Simulation summary

With r²SCAN, we obtain for a Ga atom (with a share of the trapped electrons; neighbours O at 1.91, 1.92 and 1.95 Å; nearest metal Ga at 2.54 Å; 4.11 Å from the defect) at an O vacancy holding one H (charge -1; as H on metal; the missing O was bonded to 1 In, 1 Ga and 2 Zn; nearest metals Ga at 1.9 Å, In at 2.2 Å, Zn at 2.2 Å, Zn at 2.7 Å and Zn at 3.6 Å) in amorphous InGaZnO₄ generated with a cooling rate of 270 K/ps (remark: not checked against measurements; a learned potential made the glass; it may ionize in a larger cell; metals trap two of the electrons, and in HSE06 such forms are almost never as stable as charge +1; without the cell's charged background, about 0.2 eV higher per unit of positive charge; with the core hole its sign may differ) an initial-state gallium 1s core-electron binding energy minus its mean value in the film without defects of -0.41 eV and a change in the atom's initial-state Ga 1s binding energy on introducing the defect of -0.16 eV.